First-principles data

gaseous RuCl(CO) (name: carbonylchlororuthenium) was studied in binary-encounter-Bethe (BEB) theory on G0W0 levels//ωB97X-D3(BJ) (remark: not checked against measurements; a ground state's spin is unsure), where its total electron-impact ionization cross section Q_ion(10 eV) equals 0.103 Å², its total electron-impact ionization cross section Q_ion(12 eV) equals 0.843 Å², its total electron-impact ionization cross section Q_ion(15 eV) equals 2.59 Å², its total electron-impact ionization cross section Q_ion(20 eV) equals 5.22 Å², its total electron-impact ionization cross section Q_ion(30 eV) equals 8.90 Å² and its total electron-impact ionization cross section Q_ion(50 eV) equals 11.8 Å².
Within r2SCAN with a full core hole, an O atom (neighbours Ga at 1.83 Å (which has 4 O), Ga at 1.88 Å (4 O), Ga at 1.90 Å (4 O)) in amorphous ternary oxide containing gallium and zinc in a mole ratio of 1 to 1 (defect-free, quenched sample 6, 1 eV broadening, energy scale calibrated to ZnO's measured peak) (remark: such values missed their lab check; a learned potential made the glass) is found to have an oxygen K-edge photoabsorption onset (defined by σ reaching 0.25 Mb) of 532.84 eV, a center of gravity of the O K-edge absorption from 528 to 548 eV of 539.14 eV, an energy position of peak 1 of 3 in the O K-edge X-ray absorption near-edge structure of 534.7 eV, an energy of the 2nd of 3 peaks in the O K-edge XANES of 537.2 eV and an O K-edge XANES peak position (peak 3 of 3) of 539.0 eV.
the aqueous cleavage of the Si-Si bond of SiH3-SiH3 (a cluster model of silicon) by F⁻ (no further explicit waters, etchant at 1 mol/L, associative path) was studied in DLPNO-CCSD(T)/CBS//B3LYP-D4 plus ωB97M-V/SMD solvation (remark: this method missed its lab check; rough, as its top isn't a saddle; with so few waters the barrier may be far off), where its Gibbs free energy barrier at 25 °C (largest rise from the reactants or any preceding minimum) equals 32.7 kJ mol⁻¹ and its log10 of the per-bond transition state theory rate in s⁻¹ at 25 °C in 1 M etchant equals 7.1.
Rh(cod)(a) + O(a) → Rh(cyclo[CH2CH2CHCHCH2CHCHCH])(a) + OH(a) on the Rh(100) facet (cod: 1,5-cyclooctadiene) was studied in harmonic transition-state theory on rev-vdW-DF2 (remark: this method missed its lab check on barriers), where its log10 of the forward rate constant in site⁻¹ s⁻¹ at 200 °C and unit coverages equals 2.6, its log10 of the forward rate constant in site⁻¹ s⁻¹ at 300 °C and unit coverages equals 4.3, its log10 of the forward rate constant in site⁻¹ s⁻¹ at 400 °C and unit coverages equals 5.6 and its lg(k_rev/s⁻¹) at 300 °C, site-normalised, unit coverages equals 4.6.